First-principles data

[r2SCAN] Cu4Rh2Ba2P5 in I4/mmm, no. 139: formation energy from the elements = -0.72 eV per atom
[r2SCAN+rVV10] ZrNiGe in P-62m: formation energy from the elements = -0.78 eV per atom
[r2SCAN] Hf2Al4Si2C7 in R-3m: formation energy from the elements = -0.41 eV per atom
[r2SCAN] MgRu4Ga12 in Amm2: formation energy from the elements = -0.32 eV per atom